Simulation summary

formula & symmetry & case & functional & transition-state iron magnetic moment [μB] \\
\hline
orthorhombic TiSi₂ & Fddd, #70 & Fe hopping between interstitial positions, c > b > a & optB86b-vdW on r2SCAN geometries & 0.99 \\